First-principles data

Formula & Case & Method & Remark & Energy (enthalpy) relative to AbbA BccB stacking [meV per unit cell] & Interlayer spacing between the facing atomic planes [Å] \\
\hline
parallel bilayer of InSe in AbbA AbbA stacking & P⊥ = 2 GPa, sites bottom → top, anions uppercase & LDA & not checked against measurements & 215.04 & 3.396 \\